Computed values

Mo1 N1 Ta1 (space group P4/nmm) by PBEsol → density ρ 13.27 g/cm^3, decomposition energy ΔE$_{d}$ (compound minus competing phases) 1 meV atom⁻¹, density of states at the Fermi level 0.24 per eV per atom
rock-salt PbTe (space group Fm-3m) by r²SCAN+rVV10 → density ρ 8.13 g/cm^3, decomposition energy ΔE$_{d}$ (compound minus competing phases) -282 meV atom⁻¹, cohesive energy (E$_{coh}$) 3.29 eV atom⁻¹ [observed: density = 8.2459 g/cm³ (cubic), cohesive energy = 465 kJ/mol (heats of formation)]
In1 Mo1 Zr2 (space group P4/mmm) by r²SCAN → density ρ 7.98 g/cm^3, decomposition energy ΔE$_{d}$ (compound minus competing phases) 10 meV atom⁻¹, cohesive energy (E$_{coh}$) 5.12 eV atom⁻¹, density of states at the Fermi level 0.55 per eV per atom
GdCuW2O8 (space group P-1) by r²SCAN+U → density ρ 7.86 g/cm^3, decomposition energy ΔE$_{d}$ (compound minus competing phases) 11 meV atom⁻¹
Mg3 Mo1 N4 (space group Pmn2$_{1}$) by r²SCAN+rVV10 → density ρ 3.68 g/cm^3, decomposition energy ΔE$_{d}$ (compound minus competing phases) -62 meV atom⁻¹, cohesive energy (E$_{coh}$) 4.86 eV atom⁻¹
As2 O9 Pb2 Ti1 (space group C2/c) by r²SCAN → density ρ 6.72 g/cm^3, decomposition energy ΔE$_{d}$ (compound minus competing phases) 8 meV atom⁻¹, cohesive energy (E$_{coh}$) 4.81 eV atom⁻¹
SrNi$_{2}$(PO$_{4}$)$_{2}$·2H$_{2}$O (space group C2/m) by r²SCAN+U → density ρ 3.95 g/cm^3, decomposition energy ΔE$_{d}$ (compound minus competing phases) -2 meV atom⁻¹
α-Ga$_{4}$GeO$_{8}$ by r²SCAN → density ρ 5.65 g/cm^3, decomposition energy ΔE$_{d}$ (compound minus competing phases) 1 meV atom⁻¹, cohesive energy (E$_{coh}$) 4.94 eV atom⁻¹
Ga3 Y1 Zr1 (space group Immm) by r²SCAN → density ρ 6.45 g/cm^3, decomposition energy ΔE$_{d}$ (compound minus competing phases) 81 meV atom⁻¹, cohesive energy (E$_{coh}$) 4.34 eV atom⁻¹, density of states at the Fermi level 0.40 per eV per atom
Sn2Te3 (space group Pnma) by r²SCAN → density ρ 6.01 g/cm^3, decomposition energy ΔE$_{d}$ (compound minus competing phases) 38 meV atom⁻¹, cohesive energy (E$_{coh}$) 2.85 eV atom⁻¹, density of states at the Fermi level 0.09 per eV per atom
B1 Ga3 N4 (space group Cm) by r²SCAN → density ρ 5.77 g/cm^3, decomposition energy ΔE$_{d}$ (compound minus competing phases) 271 meV atom⁻¹, cohesive energy (E$_{coh}$) 4.80 eV atom⁻¹
Cd2 Cu1 Ga1 Te4 (space group I$\bar{4}$) by r²SCAN+rVV10 → density ρ 5.91 g/cm^3, decomposition energy ΔE$_{d}$ (compound minus competing phases) 12 meV atom⁻¹, cohesive energy (E$_{coh}$) 2.89 eV atom⁻¹